Simulation summary

[HSE06] zinc-blende GaSb (F-43m), Sb vacancy (remark: further charges may be stable): (+1/−1) transition level above the valence band = 0.44 eV, (+1/−1) transition level below the conduction band = 0.43 eV
[r2SCAN] Ca2CuRh3O8 (No. 8): root-mean-square displacement of Ca along one axis at 298 K = 0.089 Å, root-mean-square displacement of Cu along one axis at 298 K = 0.093 Å, root-mean-square displacement of Rh along one axis at 298 K = 0.066 Å, root-mean-square displacement of O along one axis at 298 K = 0.083 Å
[r²SCAN+rVV10 with HSE06 band edges] V2O3(SeO3)2 (P21/c), Nb on V's site, site 4e at 0.39 0.13 0.63, in the growth that favours it most: defect formation energy of the 0 charge state for E_F at the valence band edge = 0.40 eV
[r2SCAN] Ba4IrSn (No. 15), Mössbauer signal from 193Ir nuclei: Ir quadrupole splitting = -3.07 mm/s, EFG V_zz (Ir) = -19.9 ×10²¹ V/m², EFG asymmetry parameter η at the Ir site = 0.08
[r2SCAN] Na6(SO4)2ClF (Fm-3m), at 300 K: % of heat-carrying phonon scattering from 4ph processes = 18, percent of lattice heat conduction due to interband phonon tunneling = 18
[HSE06 with spin–orbit coupling] Ba3BiN (No. 194), electron transport: maximum power factor divided by relaxation time at 300 K = 9.4 ×10¹⁰ W/(m K² s), maximum power factor divided by relaxation time at 600 K = 32 ×10¹⁰ W/(m K² s), maximum power factor divided by relaxation time at 900 K = 57 ×10¹⁰ W/(m K² s)
[r2SCAN] Mg2TiIr2 (No. 65): EFG V_zz (Ir) = 3.30 ×10²¹ V/m², EFG asymmetry parameter η at the Ir site = 0.16, modulus of the iridium nuclear quadrupole coupling e²Qq/h = 65.2 MHz, max. NQR freq. (Ir) = 32.7 MHz
[r2SCAN] Mg4IrCu (No. 97): modulus of the iridium nuclear quadrupole coupling e²Qq/h = 436 MHz, max. NQR freq. (Ir) = 218 MHz
[r2SCAN] CePuH4 (P4/mmm): EFG asymmetry parameter η at the H site = 0.71
[r²SCAN+rVV10] P63/mmc CuS(0001) on F-43m CdTe(110) (remark: this method failed a lab check: work of separation): ideal work of separation (W_sep) = 0.30 J/m^2
[r²SCAN+rVV10 with HSE06 band edges] CuHg2AlTe4 (No. 31), gadolinium atom occupying a mercury lattice site, growth conditions giving the lowest defect formation energy: defect formation energy of the +1 charge state for E_F at the valence band edge = 0.99 eV, defect formation energy of the -1 charge state for E_F at the valence band edge = 2.50 eV
[r2SCAN] Y2VGa6 (No. 164): θ_CW = -268 K
[r²SCAN with HSE06 band edges] Mg2TaN3 (No. 12), antisite tantalum on the magnesium sublattice, Wyck. 2d, x/a = 0, y/b = 0.5, z/c = 0.5 (remark: further charges may be stable): (+3/+2) triple donor level above the valence band = 2.11 eV, (+2/+1) double donor level above the valence band = 2.12 eV
[r2SCAN] TiRh2Pt (No. 123): EFG V_zz (Pt) = -6.38 ×10²¹ V/m², EFG asymmetry parameter η at the Pt site = 0.00
[r²SCAN with spin–orbit coupling] molybdenum disulphide (MoS2) (No. 194): ratio of electrical conductivity to relaxation time at 600 K without doping = 2.8e-05 ×10¹⁸ per Ω m s
[r2SCAN] Nb2AuN (Cmcm), 197Au Mössbauer spectrum: Au quadrupole splitting = 2.60 mm/s, EFG V_zz (Au) = 24.1 ×10²¹ V/m², EFG asymmetry parameter η at the Au site = 0.34
[r²SCAN+rVV10 shifted to the HSE06 gap] C18H10S2 (P21/c): photon energy at which the direct absorption coefficient reaches 10 μm⁻¹ = 2.66 eV
[r²SCAN with HSE06 band edges] CaSc2TiO6 (No. 146), aluminum atom occupying a titanium lattice site, growth conditions giving the lowest defect formation energy: midgap formation energy = 0.27 eV
[r2SCAN] CrNi3Rh2 (No. 12): J_s = 0.48 T, spin polarization at the Fermi level = -34 %
[r²SCAN with spin–orbit coupling] FeNi3 (No. 187): Fe orbital moment for magnetization along the c axis = 0.057 μB, m_orb(Fe) for M ∥ a = 0.048 μB
[r²SCAN+rVV10 with HSE06 band edges] gallium antimonide (100) on zinc tin antimonide (100), fit 3 (remark: not checked against measurements): ΔE_v (film relative to the substrate) = -0.05 eV, ΔE_c (film relative to the substrate) = 0.20 eV
[HSE06 with spin–orbit coupling] Ba2BiInS5 (No. 36): thermopower S (undoped, T = 900 K) = -152 μV/K
[DD-RSH-CAM] CdGa4P4S (No. 160), cadmium vacancy (remark: further charges may be stable): (+2/−1) transition level above the valence band = 0.15 eV, (+2/−1) transition level below the conduction band = 2.36 eV
[r2SCAN] Sc4CN (No. 12): EFG V_zz (C) = 0.80 ×10²¹ V/m², EFG asymmetry parameter η at the C site = 0.19, EFG V_zz (N) = 0.83 ×10²¹ V/m², EFG asymmetry parameter η at the N site = 0.64, modulus of the nitrogen nuclear quadrupole coupling e²Qq/h = 0.409 MHz, max. NQR freq. (N) = 0.372 MHz
[r2SCAN] Hf3IrAl3Si2 (P-62m), 193Ir Mössbauer spectrum: Ir quadrupole splitting = -0.43 mm/s, EFG V_zz (Ir) = -2.76 ×10²¹ V/m², EFG asymmetry parameter η at the Ir site = 0.00
[r²SCAN+rVV10] bilayer with antimonene on top of mercuric iodide: interface dipole barrier = -0.079 eV
[r2SCAN] BiMgF6 (No. 148): V/N = 14.2 Å^3/atom
[r²SCAN with HSE06 band edges] silicon(110) with a silica overlayer, abrupt model (remark: the glass was annealed by switching bonds; doubtful; this method missed its lab check): internal photoemission barrier = 3.76 eV
[r2SCAN] Sc4AuSnO (No. 63), Mössbauer signal from 197Au nuclei: Au quadrupole splitting = 2.37 mm/s, EFG V_zz (Au) = 22.2 ×10²¹ V/m², EFG asymmetry parameter η at the Au site = 0.19
[r2SCAN] Ti4NbIr (No. 12): modulus of the iridium nuclear quadrupole coupling e²Qq/h = 123 MHz, max. NQR freq. (Ir) = 69.6 MHz
[r2SCAN] Ni2AuZn4 (No. 139): modulus of the gold nuclear quadrupole coupling e²Qq/h = 259 MHz, max. NQR freq. (Au) = 129 MHz
[r2SCAN] Mn6AlGe (P4/mmm): spin polarization of the current = -53 %